Q: What does MACE-MPA-0 (machine-learned potential) give for the calcium zirconium silicide CaZrSi₂ (space group Amm2)?
A: The shear modulus (VRH average) is 57.56 GPa, the VRH Young's modulus is 139.7 GPa, the ν (Hill average) is 0.213, the polycrystalline longitudinal elastic wave velocity vl is 6.353 km/s, the aggregate shear-wave velocity VS is 3.836 km/s and the θD^el is 465.9 K.

Q: What does PET-OMat-S (machine-learned potential) give for the (100) face of intermetallic CoNiAl₂ (space group I4/mmm) (10.1 Å thin film)?
A: The specific surface energy is 1.75 J/m^2.

Task: estimate the PBE+D3(BJ) result for Re₄S₅Se₃ (space group Pm).
Answer: average distance between Re and its 6 nearest neighbours 2.459 Å

Task: estimate the LDA (VWN) result for MnFeNi6 (space group P4/mmm).
Answer: magnetic moment 1.15 μ_B/atom

Q: What does SevenNet-0 (machine-learned potential) give for a neutral Zr-on-Ti antisite (site 2 of 2) in HfZrTi2O8 (space group I-4) (24-atom cell, from the pure elements)?
A: The formation energy is -0.38 eV.

Q: What does PBE give for the (11-20) surface of InAlPSb (space group R3m) (4.3 Å film)?
A: The ionization potential (IP) is 5.30 eV.

Task: estimate the LDA result for Si substituting for Al in wurtzite AlAs (space group P63mc) (4.17% Si) (remark: doubtful).
Answer: total spin moment per cell 0.123 μ_B and largest atomic spin magnetic moment 0.021 μ_B

Task: estimate the PBEsol result for Zn₆Se₃Te₂S (space group P1).
Answer: ρ_calc 5.964 g cm⁻³, average nearest-neighbor distance 2.458 Å, a 4.007 Å, lattice constant b 7.001 Å, lattice parameter c 9.098 Å and average distance between Te and its 4 nearest neighbours 2.626 Å

Q: What does PET-OMat-S (machine-learned potential) give for the (101̄0) face of L11 PtCu (space group R3̄m) (5.5 Å thin film)?
A: The specific surface energy is 1.82 J/m^2.

Task: estimate the r2SCAN result for the (112̄0) face of intermetallic CoAg (space group P6̄m2) (5.3 Å thin film).
Answer: electronic density of states near the Fermi level (within about 0.2 eV) 0.707 states/eV per atom, spin polarisation near the Fermi level -57.50 % and largest atomic spin magnetic moment 1.996 μ_B

Task: estimate the PBEsol result for a neutral Sn vacancy in SnGeO4 (space group Cmmm) (24-atom cell, from the pure elements).
Answer: formation energy 11.26 eV

Q: What does r2SCAN give for the (100) surface of Ga2AlAs3 (space group Imm2) (10.0 Å film)?
A: The ionization potential (IP) is 5.32 eV.

Task: estimate the revPBE result for In3Al2P5 (space group Imm2).
Answer: directionally averaged hole effective mass (harmonic mean) 0.423 m_e

Q: What does LDA give for the (111) face of Cu3Au-type TiZn₃ (11.1 Å thin film)?
A: The electronic density of states near the Fermi level (within about 0.2 eV) is 0.826 states/eV per atom.

Q: What does PBE give for a neutral Ge-on-C antisite in Si2CGe (space group P3m1) (36-atom cell)?
A: The electronic density of states near the Fermi level (within about 0.4 eV) is 0.208 states/eV per atom.

Q: What does rev-vdW-DF2 give for a neutral S-on-Se antisite (site 3 of 3) in WMoSSe₃ (space group P3m1) (calculated in a cell of 24 atoms)?
A: The calculated width of the largest electronic gap close to EF is 0.708 eV and the calculated energy gap between occupied and unoccupied states is 0.708 eV.

Q: What does PBEsol+D3(BJ) give for the (100) face of Ga₃AsSb₂ (space group I4̄m2) (4.2 Å thin film)?
A: The CBM depth below vacuum is 3.87 eV.

Task: estimate the LDA (VWN) result for a 2D sheet of tungstenite (WS₂) (space group P6₃/mmc) (thickness of 3 layers).
Answer: directionally averaged hole effective mass (harmonic mean) 0.782 m_e

Q: What does PBE+D3(BJ) give for HfZrCl8 (space group P2)?
A: The ΔHf is -1.93 eV atom⁻¹.

Task: estimate the SCAN result for ScIn₂Al₂GaN₆ (space group Cm).
Answer: directionally averaged hole effective mass (harmonic mean) 0.951 m_e

Q: What does PBEsol give for substitutional Zn on the Al site (site 3 of 3) in intermetallic ZrAl₃ (space group C2/m) (1 out of 24)?
A: The substitution energy is 0.20 eV.

Task: estimate the LDA result for a neutral Mg-on-Cd antisite in magnesium cadmium telluride MgCdTe₂ (space group R3m) (28-atom cell, chemical potentials of the pure elements) (remark: doubtful: it includes the strain energy of another functional's geometry).
Answer: formation energy -0.89 eV

Task: estimate the PBE result for the (112̄0) face of strontium lead fluoride SrPbF₄ (space group R3̄m) (8.4 Å thin film).
Answer: specific surface energy 0.35 J/m^2

Task: estimate the PBEsol result for a 2D sheet of indium aluminum gallium selenide In₃AlGa₂Se₆.
Answer: calculated bandgap energy 1.83 eV